Simulation summary

Calculations on one N atom replacing one O atom in amorphous In-Ga-Zn oxide (In:Ga:Zn atomic ratio 2:1:1) (on a host O site, original nearest neighbours Ga (1.86 Å), Ga (1.90 Å) and In (2.05 Å)) with HSE06 (relaxed in HSE06) (remark: a learned potential made the glass; not checked against measurements, and a related check on crystals missed; the RPA puts such levels lower in energy; one site in one model) yield a (+1/-1) charge transition level below the CBM of 0.73 eV.
Calculations on interstitial oxygen in amorphous indium zinc oxide (In:Zn = 1:1) (at a site where it rests at charge 0 as a peroxide ion, with O bonded to Zn at 1.98 Å, Zn at 2.10 Å, In at 2.62 Å, and O bonded to Zn at 2.03 Å, In at 2.11 Å) with HSE06 (remark: a learned potential made the glass; not checked against measurements, and a related check on crystals missed; a single hole may be bound too weakly; one site in one model) yield a (0/-1) charge transition level below the CBM of -0.07 eV, a (-1/-2) charge transition level below the CBM of 1.04 eV, an acceptor ionization energy (0/-1) of 1.94 eV and a (-1/-2) charge transition level above the VBM of 0.83 eV.
Calculations on In on B's site beside a vacancy of N in free-standing monolayer h-BN with dielectric-dependent range-separated hybrid r2SCAN (remark: the conduction band edge is a weakly bound state; such values missed their lab check) yield a donor ionization energy (+1/0) of 4.99 eV and a (0/-1) charge transition level below the CBM of 2.94 eV.
Calculations on O_i defect in amorphous In-Ga-Zn oxide, cation ratio In:Ga:Zn = 10:1:1 (at a site where it rests at charge 0 as a peroxide ion, with O bonded to In at 2.24 Å, Ga at 2.26 Å, In at 2.27 Å, and O bonded to In at 2.14 Å, In at 2.29 Å) with HSE06 (relaxed in HSE06) (remark: a learned potential made the glass; not checked against measurements, and a related check on crystals missed; one site in one model) yield a (0/-1) charge transition level below the CBM of 0.19 eV, a (-1/-2) charge transition level below the CBM of 0.83 eV, a (0/-2) charge transition level above the VBM of 1.59 eV, an acceptor ionization energy (0/-1) of 1.91 eV and a (-1/-2) charge transition level above the VBM of 1.27 eV.
Calculations on interstitial hydrogen in amorphous indium zinc oxide (In:Zn = 1:3) (N = 153 atoms, sample 3) with DD-PBE0 (remark: a learned potential made the glass; not checked against measurements) yield a thermodynamic transition level (+1/-1) below E_C (most favorable site per charge state, only hydride configurations at q = -1) of -0.99 eV and a defect level +1/-1 below E_C (positive = below the CBM), with each charge state at its minimum-energy site of -0.88 eV.
Calculations on oxygen interstitial in melt-quenched amorphous InGaZnO₄ (3 K/ps) (at a site where it rests at charge 0 as a peroxide ion, with O bonded to Ga at 2.04 Å, Zn at 2.13 Å, In at 2.27 Å, and O bonded to In at 2.16 Å, In at 2.20 Å) with HISS (remark: a learned potential made the glass; not checked against measurements, and a related check on crystals missed; a single hole may be bound too weakly; one site in one model) yield a (-1/-2) charge transition level below the CBM of 1.97 eV and a (-1/-2) charge transition level above the VBM of 1.42 eV.
Calculations on one Cl atom replacing one O atom in amorphous In-Ga-Zn oxide (In:Ga:Zn atomic ratio 1:3:2) (site mean) with HSE06 (relaxed in HSE06) (remark: a learned potential made the glass; not checked against measurements; some of its traps are shallow in r2SCAN, and may ionise in a larger cell) yield a (+1/-1) charge transition level below the CBM of -0.16 eV.
With DD-PBE0, we obtain for H_i defect in amorphous In-Ga-Zn oxide, cation ratio In:Ga:Zn = 3:1:1 (N = 168 atoms, sample 2) (remark: a learned potential made the glass; not checked against measurements) a thermodynamic transition level (+1/-1) below E_C (most favorable site per charge state, only hydride configurations at q = -1) of -0.75 eV and a defect level +1/-1 below E_C (positive = below the CBM), with each charge state at its minimum-energy site of -0.60 eV.
Calculations on F on O's site in amorphous In-Ga-Zn oxide (In:Ga:Zn = 1:3:6) (at an O site originally bonded to In at 2.12 Å, Zn at 2.15 Å, In at 2.29 Å, In at 2.41 Å) with HSE06 (remark: a learned potential made the glass; not checked against measurements; one site in one model) yield a (+1/-1) charge transition level below the CBM of -0.30 eV.
Calculations on an interstitial O2 molecule in amorphous In-Ga-Zn oxide (In:Ga:Zn = 1:1:4) (mean over sites beside voids) with HSE06 (remark: a learned potential made the glass; not checked against measurements, and a related check on crystals missed) yield a (0/-2) charge transition level below the CBM of 0.60 eV, a (0/-1) charge transition level below the CBM of 0.85 eV and a (-1/-2) charge transition level below the CBM of 0.35 eV.
With DD-PBE0, we obtain for an O vacancy in amorphous In-Ga oxide (In:Ga = 1:1) (180-atom sample no. 8) (remark: a learned potential made the glass; not checked against measurements; corrected for the glass's own relaxation) a defect level +2/0 below E_C (positive = below the CBM), with each charge state at its minimum-energy site of 0.08 eV.
Calculations on self-trapped holes (a peroxide at charge +2) in amorphous In-Ga-Zn oxide (In:Ga:Zn = 4:1:1) (on atoms within a few Å of an O site at the top of the valence band, originally bonded to Zn at 1.92 Å, Zn at 1.92 Å, In at 2.04 Å) with HISS (remark: a learned potential made the glass; not checked against measurements, and a related check on crystals missed; one site in one model) yield a (+2/0) charge transition level below the CBM of 1.66 eV and a (+2/0) charge transition level above the VBM of 1.60 eV.
Calculations on F on O's site in amorphous Ga-Zn oxide (Ga:Zn = 1:5) (at an O site originally bonded to Ga at 1.82 Å, Zn at 1.94 Å, Zn at 2.07 Å, Zn at 2.11 Å) with DD-PBE0 (remark: a learned potential made the glass; not checked against measurements; one site in one model; the ion has left its site, so it's more like an interstitial near a neutral vacancy) yield a (+1/-1) charge transition level below the CBM of -0.12 eV.
Calculations on H_i defect in amorphous In-Ga-Zn oxide, cation ratio In:Ga:Zn = 5:1:6 (N = 162 atoms, sample 4) with HSE06 (remark: a learned potential made the glass; not checked against measurements; the RPA puts such levels lower in energy) yield a thermodynamic transition level (+1/-1) below E_C (most favorable site per charge state, only hydride configurations at q = -1) of -1.00 eV and a defect level +1/-1 below E_C (positive = below the CBM), with each charge state at its minimum-energy site of -0.70 eV.
Calculations on one N atom replacing one O atom in amorphous In-Zn oxide (In:Zn atomic ratio 2:1) (on a fourfold-coordinated O site with In neighbors at 2.07, 2.15, 2.23 and 2.52 Å in the defect-free host) with r2SCAN (remark: a learned potential made the glass; not checked against measurements, and a related check on crystals missed; a single hole may be bound too weakly; one site in one model) yield a donor ionization energy (+1/0) of -0.12 eV, a (0/-1) charge transition level below the CBM of 0.15 eV, a (+1/0) charge transition level above the VBM of 1.05 eV and an acceptor ionization energy (0/-1) of 0.77 eV.
Calculations on O_i defect in amorphous In-Ga-Zn oxide, cation ratio In:Ga:Zn = 4:2:3 (at a site where it rests at charge 0 as a peroxide ion, with O bonded to Zn at 1.91 Å, Zn at 2.05 Å, and O bonded to In at 2.13 Å, In at 2.28 Å, In at 2.52 Å) with DD-PBE0 (remark: a learned potential made the glass; not checked against measurements, and a related check on crystals missed; a single hole may be bound too weakly; one site in one model) yield a (0/-1) charge transition level below the CBM of -0.16 eV, a (-1/-2) charge transition level below the CBM of 1.42 eV, an acceptor ionization energy (0/-1) of 3.10 eV and a (-1/-2) charge transition level above the VBM of 1.53 eV.
Calculations on a hole-induced peroxide defect (self-trapped holes, net charge +2) in amorphous In-Ga-Zn oxide of atomic ratio In:Ga:Zn = 3:1:2 (localized within a few Å of a VBM O site, initially with d(O–Ga) = 1.97 Å and d(O–Zn) = 1.97, 2.01, 2.03 Å) with DD-PBE0 (remark: a learned potential made the glass; not checked against measurements, and a related check on crystals missed; one site in one model) yield a (+2/0) charge transition level below the CBM of 1.70 eV and a (+2/0) charge transition level above the VBM of 1.31 eV.
Calculations on O interstitial in amorphous In₂O₃ (at a site where it rests at charge 0 as a peroxide ion, with O bonded to In at 2.13 Å, and O bonded to In at 2.11 Å, In at 2.17 Å) with HISS (remark: a learned potential made the glass; not checked against measurements, and a related check on crystals missed; one site in one model; includes a lasting rearrangement of the glass) yield a (0/-2) charge transition level below the CBM of 0.75 eV and a (0/-2) charge transition level above the VBM of 2.26 eV.
With DD-PBE0, we obtain for one N atom replacing one O atom in amorphous In-Ga-Zn oxide (In:Ga:Zn atomic ratio 2:1:2) (4-fold O site, pre-defect distances 2.03/2.08 Å to Zn and 2.11/2.25 Å to In) (remark: a learned potential made the glass; not checked against measurements, and a related check on crystals missed; one site in one model) a (+1/-1) charge transition level below the CBM of 1.06 eV and a (+1/-1) charge transition level above the VBM of 2.15 eV.
Calculations on interstitial O in amorphous In-Ga-Zn oxide (In:Ga:Zn = 1:1:2) (at a site where it rests at charge 0 as a peroxide ion, with O bonded to Ga at 1.97 Å, Ga at 2.05 Å, and O bonded to Ga at 1.92 Å, Zn at 1.95 Å) with HSE06 (relaxed in HSE06) (remark: a learned potential made the glass; not checked against measurements, and a related check on crystals missed; the RPA puts such levels lower in energy; one site in one model; includes a lasting rearrangement of the glass) yield a (0/-2) charge transition level below the CBM of 0.78 eV.
Calculations on one N atom replacing one O atom in amorphous In-Ga oxide (In:Ga atomic ratio 3:1) (oxygen site, original nearest neighbors: Ga 1.82 Å, In 2.23 Å, In 2.24 Å) with HSE06 (remark: a learned potential made the glass; not checked against measurements, and a related check on crystals missed; a single hole may be bound too weakly; one site in one model) yield a donor ionization energy (+1/0) of 0.41 eV, a (0/-1) charge transition level below the CBM of 0.54 eV, a (+1/0) charge transition level above the VBM of 1.86 eV and an acceptor ionization energy (0/-1) of 1.73 eV.
Calculations on amorphous indium zinc oxide (In:Zn = 5:1) with self-trapped holes forming a peroxide defect of charge +2 (on atoms within a few Å of an O site at the top of the valence band, originally bonded to Zn at 1.94 Å, In at 2.08 Å, In at 2.11 Å, Zn at 2.18 Å) with HSE06 (remark: a learned potential made the glass; not checked against measurements, and a related check on crystals missed; one site in one model) yield a (+2/0) charge transition level below the CBM of 0.94 eV and a (+2/0) charge transition level above the VBM of 1.00 eV.
Calculations on N on O's site in amorphous In-Ga oxide (In:Ga = 1:2) (at an O site originally bonded to Ga at 1.90 Å, Ga at 1.90 Å, Ga at 1.97 Å, In at 2.54 Å) with HSE06 (relaxed in HSE06) (remark: a learned potential made the glass; not checked against measurements, and a related check on crystals missed; one site in one model) yield a donor ionization energy (+1/0) of 1.07 eV, a (0/-1) charge transition level below the CBM of 1.93 eV, a (+1/-1) charge transition level above the VBM of 1.59 eV, a (+1/0) charge transition level above the VBM of 2.02 eV and an acceptor ionization energy (0/-1) of 1.16 eV.
Calculations on interstitial O₂ in a-Ga₂O₃ (at a void-edge site hosting molecular O₂ (S = 1) at q = 0, neither O coordinated to a metal) with HSE06 (remark: a learned potential made the glass; not checked against measurements, and a related check on crystals missed; one site in one model) yield a (0/-2) charge transition level below the CBM of 1.10 eV, a (0/-1) charge transition level below the CBM of 0.35 eV and a (-1/-2) charge transition level below the CBM of 1.86 eV.
Calculations on N on O's site in amorphous In-Ga-Zn oxide (In:Ga:Zn = 2:3:1) (at an O site originally bonded to Ga at 1.86 Å, In at 2.05 Å, Ga at 2.23 Å) with HSE06 (relaxed in HSE06) (remark: a learned potential made the glass; not checked against measurements, and a related check on crystals missed; the RPA puts such levels lower in energy; one site in one model; may include the glass's own relaxation) yield a (+1/-1) charge transition level below the CBM of 0.90 eV.
With HSE06, we obtain for one N atom replacing one O atom in amorphous Ga-Zn oxide (Ga:Zn atomic ratio 2:1) (on a threefold-coordinated O site with Ga neighbors at 1.89, 1.93 and 1.96 Å in the pristine host) (remark: a learned potential made the glass; not checked against measurements, and a related check on crystals missed; a single hole may be bound too weakly; one site in one model; includes a lasting rearrangement of the glass) a donor ionization energy (+1/0) of 1.26 eV, a (0/-1) charge transition level below the CBM of 1.70 eV, a (+1/0) charge transition level above the VBM of 1.48 eV and an acceptor ionization energy (0/-1) of 1.04 eV.
With r2SCAN, we obtain for O_i defect in amorphous In-Ga-Zn oxide, cation ratio In:Ga:Zn = 2:1:3 (at a site where it rests at charge 0 as a peroxide ion, with O bonded to Ga at 1.91 Å, In at 2.38 Å, and O bonded to Zn at 2.01 Å, Zn at 2.02 Å, Zn at 2.15 Å) (remark: a learned potential made the glass; not checked against measurements, and a related check on crystals missed; the RPA puts such levels lower in energy; one site in one model; includes a lasting rearrangement of the glass) a (0/-2) charge transition level below the CBM of 0.63 eV.
With HSE06, we obtain for interstitial oxygen in amorphous gallium zinc oxide (Ga:Zn = 5:1) (at a site where it rests at charge 0 as a peroxide ion, with O bonded to Ga at 1.84 Å, and O bonded to Ga at 1.87 Å, Ga at 1.93 Å) (remark: a learned potential made the glass; not checked against measurements, and a related check on crystals missed; a single hole may be bound too weakly; one site in one model; a lower form of another sort isn't counted) a (0/-1) charge transition level below the CBM of 1.27 eV, a (-1/-2) charge transition level below the CBM of 2.02 eV, an acceptor ionization energy (0/-1) of 2.11 eV and a (-1/-2) charge transition level above the VBM of 1.36 eV.
Calculations on one N atom replacing one O atom in amorphous In-Zn oxide (In:Zn atomic ratio 1:5) (4-fold O site, pre-defect distances 2.00/2.11 Å to Zn and 2.15/2.21 Å to In) with HSE06 (remark: a learned potential made the glass; not checked against measurements, and a related check on crystals missed; a single hole may be bound too weakly; one site in one model) yield a donor ionization energy (+1/0) of 0.26 eV, a (0/-1) charge transition level below the CBM of 0.49 eV, a (+1/0) charge transition level above the VBM of 1.93 eV and an acceptor ionization energy (0/-1) of 1.69 eV.
Calculations on one N atom replacing one O atom in amorphous In-Ga oxide (In:Ga atomic ratio 2:1) (oxygen site, original nearest neighbors: Ga 1.85 Å, In 2.07 Å, In 2.11 Å) with HSE06 (relaxed in HSE06) (remark: a learned potential made the glass; not checked against measurements, and a related check on crystals missed; the RPA puts such levels lower in energy; one site in one model; may include the glass's own relaxation) yield a (+1/-1) charge transition level below the CBM of 0.91 eV.
Calculations on one N atom replacing one O atom in amorphous Ga-Zn oxide (Ga:Zn atomic ratio 1:1) (oxygen site, original nearest neighbors: Ga 1.79 Å, Zn 1.90 Å, Zn 1.95 Å) with HSE06 (remark: a learned potential made the glass; not checked against measurements, and a related check on crystals missed; a single hole may be bound too weakly; one site in one model) yield a (0/-1) charge transition level below the CBM of 0.99 eV and an acceptor ionization energy (0/-1) of 1.86 eV.
With HSE06, we obtain for Cl on O's site in amorphous In-Ga-Zn oxide (In:Ga:Zn = 1:2:1) (at an O site originally bonded to Ga at 1.95 Å, Ga at 1.98 Å, Zn at 2.03 Å, In at 2.16 Å) (remark: a learned potential made the glass; not checked against measurements; one site in one model) a (+1/-1) charge transition level below the CBM of -0.51 eV.